r²SCAN ΔSCF on r²SCAN+rVV10 geometries gives a surface Zr atom (bonded to 5 O, and to O of the adsorbate; 1.2 Å below the adsorbate-free surface's top heavy atom) beside intact adsorbed CF3COOH on (-111)-oriented monoclinic ZrO2 after surface hydroxylation (4.5 × 10¹⁴ OH/cm² in bridging sites) (adsorbate coverage of 0.75 per nm²) (remark: its lab check passed, but had no case like this; its calibration, in a metal, may not carry over; at best metastable, as a reacted form is lower; a bond of the surface opens; less sure for a transition metal in a compound) an EB(Zr 3d5/2) (adsorbate-free surface E_vac = 0, calibrated to one experimental line) of 186.43 eV.